Computed values

According to DFT (PBE), monoclinic Mn₂Cd₃Ga₇ in C2/m, monoclinic has a maximum local spin moment of 1.530 Bohr magnetons. According to mBJ, rhombohedral BaMnO₃ in R3m, rhombohedral has a maximum local spin moment of 2.536 Bohr magnetons. Measurements on BaMnO3 (hexagonal, P63/mmc) find an ordered moment of 3 μB (for Mn, 1.8 K).